{"compound": "Ni2Sb2Se5", "space_group": "C2/m", "method": "r2SCAN+rVV10", "ρ [g cm⁻³]": 6.46, "energy above the convex hull of competing phases [meV per atom]": 46, "cohesive energy [eV/atom]": 3.50, "DOS at the Fermi level [per eV per atom]": 0.04}
{"compound": "AlIrO3", "space_group": "Pc", "method": "DFT (r2SCAN)", "ρ [g cm⁻³]": 9.01, "energy above the convex hull of competing phases [meV per atom]": 90, "cohesive energy [eV/atom]": 5.84, "DOS at the Fermi level [per eV per atom]": 0.28}
{"compound": "At5GaMg", "space_group": "P-1", "method": "r2SCAN+rVV10", "ρ [g cm⁻³]": 6.67, "energy above the convex hull of competing phases [meV per atom]": 10}
{"compound": "O4SrTa3", "space_group": "C2/m", "method": "DFT (r2SCAN)", "ρ [g cm⁻³]": 9.71, "energy above the convex hull of competing phases [meV per atom]": 84, "cohesive energy [eV/atom]": 7.12, "DOS at the Fermi level [per eV per atom]": 0.24}
{"compound": "CdCr2Te4", "space_group": "Fd-3m", "method": "r2SCAN+rVV10", "ρ [g cm⁻³]": 6.18, "energy above the convex hull of competing phases [meV per atom]": 0, "cohesive energy [eV/atom]": 3.16}
{"compound": "Se4SiZr", "space_group": "P2_1/c", "method": "r2SCAN+rVV10", "ρ [g cm⁻³]": 4.62, "energy above the convex hull of competing phases [meV per atom]": 6, "cohesive energy [eV/atom]": 4.63}
{"compound": "BeCuLiO4Si", "space_group": "I-4", "method": "r2SCAN+rVV10", "ρ [g cm⁻³]": 3.89, "energy above the convex hull of competing phases [meV per atom]": 87, "cohesive energy [eV/atom]": 5.63}
{"compound": "Cu3Si", "space_group": "Pmmn", "method": "r2SCAN+rVV10", "ρ [g cm⁻³]": 7.88, "cohesive energy [eV/atom]": 4.38, "DOS at the Fermi level [per eV per atom]": 0.249}
{"compound": "thallium bismuth ditelluride", "space_group": "R-3m", "method": "DFT (r2SCAN)", "ρ [g cm⁻³]": 7.78, "energy above the convex hull of competing phases [meV per atom]": -40, "cohesive energy [eV/atom]": 2.58, "measured": "density = 8.06 g/cm³ (rhombohedral, experimental density)"}
{"compound": "rock-salt ScN", "space_group": "Fm-3m", "method": "DFT (r2SCAN)", "ρ [g cm⁻³]": 4.30, "cohesive energy [eV/atom]": 6.58, "measured": "density = 4.21 g/cm³ (cubic, theoretical (fully dense) density), cohesive energy = 6.7 eV per atom (rock-salt)"}
{"compound": "AuInMoS4", "space_group": "P2", "method": "r2SCAN+rVV10", "ρ [g cm⁻³]": 5.63, "energy above the convex hull of competing phases [meV per atom]": 97, "cohesive energy [eV/atom]": 4.16, "DOS at the Fermi level [per eV per atom]": 0.05}
{"compound": "C2Ca2GaN5", "space_group": "P1", "method": "DFT (r2SCAN)", "ρ [g cm⁻³]": 2.94, "energy above the convex hull of competing phases [meV per atom]": 262, "cohesive energy [eV/atom]": 5.31}
{"compound": "CoGaGeO5", "space_group": "P-1", "method": "r2SCAN+U", "ρ [g cm⁻³]": 5.81, "energy above the convex hull of competing phases [meV per atom]": 41}
{"compound": "O4SiSn2", "space_group": "I4_1/amd", "method": "r2SCAN+rVV10", "ρ [g cm⁻³]": 4.55, "energy above the convex hull of competing phases [meV per atom]": 257, "cohesive energy [eV/atom]": 5.20}
{"compound": "rock-salt LaTe", "space_group": "Fm-3m", "method": "SCAN", "ρ [g cm⁻³]": 6.50, "DOS at the Fermi level [per eV per atom]": 0.70, "measured": "density = 6.68 g/cm³ (cubic, theoretical density)"}
{"compound": "Se4Zr", "space_group": "P2_1", "method": "r2SCAN+rVV10", "ρ [g cm⁻³]": 5.18, "energy above the convex hull of competing phases [meV per atom]": 70, "cohesive energy [eV/atom]": 4.28}
{"compound": "CoIr2Rh", "space_group": "P4/mmm", "method": "DFT (r2SCAN)", "ρ [g cm⁻³]": 17.08, "cohesive energy [eV/atom]": 6.05, "DOS at the Fermi level [per eV per atom]": 0.904}
{"compound": "In2Ir", "space_group": "Fddd", "method": "DFT (r2SCAN)", "ρ [g cm⁻³]": 11.69, "energy above the convex hull of competing phases [meV per atom]": 29, "cohesive energy [eV/atom]": 4.23, "DOS at the Fermi level [per eV per atom]": 0.49}
{"compound": "Bi2IrO5", "space_group": "Pbam", "method": "r2SCAN+rVV10", "ρ [g cm⁻³]": 10.67, "energy above the convex hull of competing phases [meV per atom]": 76, "cohesive energy [eV/atom]": 4.51, "DOS at the Fermi level [per eV per atom]": 0.15}
{"compound": "AgBaMoP3", "space_group": "P1", "system": "no spin", "method": "DFT (r2SCAN)", "ρ [g cm⁻³]": 5.44, "cohesive energy [eV/atom]": 4.08, "DOS at the Fermi level [per eV per atom]": 0.361}
{"compound": "Cl6PtW", "space_group": "P-1", "method": "r2SCAN+rVV10", "ρ [g cm⁻³]": 5.04, "energy above the convex hull of competing phases [meV per atom]": 102, "cohesive energy [eV/atom]": 3.68}
{"compound": "RuScTe3", "space_group": "P2_1/m", "system": "no spin", "method": "r2SCAN+rVV10", "ρ [g cm⁻³]": 6.72, "cohesive energy [eV/atom]": 4.44, "DOS at the Fermi level [per eV per atom]": 0.491}
{"compound": "Cs2Se", "space_group": "P42/mnm", "method": "DFT (r2SCAN)", "ρ [g cm⁻³]": 3.12, "energy above the convex hull of competing phases [meV per atom]": 119, "cohesive energy [eV/atom]": 2.46, "measured": "Cs2Se (phase not stated): density = 4.39 g/cm³ (pycnometric), cohesive energy = 2.85 eV per atom (heats of formation)"}
{"compound": "LaLiO7TiY2", "space_group": "P2_1", "method": "DFT (r2SCAN)", "ρ [g cm⁻³]": 5.30, "energy above the convex hull of competing phases [meV per atom]": 66, "cohesive energy [eV/atom]": 6.69}
{"compound": "GaO3Ti", "space_group": "C2/m", "method": "r2SCAN+U", "ρ [g cm⁻³]": 3.89, "energy above the convex hull of competing phases [meV per atom]": 51}
{"compound": "Co3Ge", "space_group": "Fm-3m", "method": "DFT (r2SCAN)", "ρ [g cm⁻³]": 9.18, "energy above the convex hull of competing phases [meV per atom]": 34, "cohesive energy [eV/atom]": 4.53, "DOS at the Fermi level [per eV per atom]": 0.74}
{"compound": "AlNbO6Pt", "space_group": "Pna2_1", "method": "DFT (r2SCAN)", "ρ [g cm⁻³]": 6.61, "energy above the convex hull of competing phases [meV per atom]": 117, "cohesive energy [eV/atom]": 5.79}
{"compound": "Al2N4W", "space_group": "Cc", "method": "DFT (r2SCAN)", "ρ [g cm⁻³]": 5.36, "energy above the convex hull of competing phases [meV per atom]": 117, "cohesive energy [eV/atom]": 5.92}
{"compound": "B2Ir3Pa", "space_group": "P4/mmm", "method": "DFT (r2SCAN)", "ρ [g cm⁻³]": 15.16, "energy above the convex hull of competing phases [meV per atom]": 400, "cohesive energy [eV/atom]": 7.00, "DOS at the Fermi level [per eV per atom]": 0.53}
{"compound": "K2SnTe3", "space_group": "Cmce", "method": "DFT (r2SCAN)", "ρ [g cm⁻³]": 4.32, "energy above the convex hull of competing phases [meV per atom]": -7, "cohesive energy [eV/atom]": 2.80}
{"compound": "MoO5V2", "space_group": "Cc", "method": "r2SCAN+U", "ρ [g cm⁻³]": 5.27}
{"compound": "Mo2N4Ti", "space_group": "Pnnm", "method": "BEEF-vdW", "ρ [g cm⁻³]": 6.60, "energy above the convex hull of competing phases [meV per atom]": -64, "DOS at the Fermi level [per eV per atom]": 0.05}